{"formula": "BaCuYSe₃", "sg": "P2₁/m", "xc": "PET-MAD-S 1.6 (machine-learned potential)", "lowest optical phonon frequency at Γ (imaginary shown as negative) [cm⁻¹]": 44.88, "κl,avg (300 K) [W/mK]": 1.370, "average lattice thermal conductivity of the isotopically pure crystal at room temperature [W/mK]": 1.378}
{"formula": "WF₃", "sg": "C2/m", "case": "under biaxial strain of +2.4% in the (001) plane", "xc": "r2SCAN+rVV10", "lowest optical phonon frequency at Γ (imaginary shown as negative) [cm⁻¹]": 180.3}